Calculated properties

crystal, functional, remark, activation barrier from the adsorbed reactant [eV]
Ta(NH2)F5(ads) → TaF5(ads) + NH2(ads) on ε-TaN(10-11) (N termination), RPBE//rev-vdW-DF2, "a bond is so stretched that an adsorbate may be little more than its pieces; the barrier may be far too high, as the path may not begin at the reactant's lowest pose", 0.57